Crystal	Space group	Functional	Result	observed
Ti₂VC₂	R3̄m	PET-OMat-S (machine-learned potential)	lowest zone-centre optic mode frequency (negative when imaginary) 183.7 cm^-1	-
InSe	Pnnm	hybrid DFT (HSE06)	theoretical direct band gap 2.062 eV	InSe (hexagonal layered): smallest direct gap 1.4 eV